| formula | space group | system | experiment | method | remark | result |
|---|---|---|---|---|---|---|
| Na2Si6O13 | C2/c, #15 | - | - | HSE06 | - | calculated bandgap 6.6 eV |
| KW4N5 | P4/mmm | (110) surface | - | r²SCAN+rVV10 | - | specific surface energy 0.9 J m⁻² |
| NaPtGa2 | R-3m, #166 | - | - | r²SCAN+rVV10 | - | K0 48 GPa |
| Pd9Se8 | Fm-3m | - | - | r2SCAN | - | mean atomic volume 21 Å3/atom |
| Ba8As3Te3 | R3 | (21-31) surface | - | r2SCAN | on the first side of (21−31), with the saddle 0.03 eV below the gas | Ea(NH3(g) dissociative adsorption, r2SCAN) 0.00 eV |
| rocksalt cobalt(II) oxide | - | - | formation enthalpy -237.9 kJ/mol | HSE06 | - | formation energy from the elements -1.5 eV/atom |
| CoRuP2 | P6_3/mmc, #194 | (10-13) surface, nonmagnetic calculation | - | r2SCAN | - | specific surface energy 0.9 J m⁻² |
| LiBiTeI2 | P3m1 | (10-13) surface | - | r²SCAN+rVV10 | perhaps lowered by a distortion | specific surface energy 0.3 J m⁻² |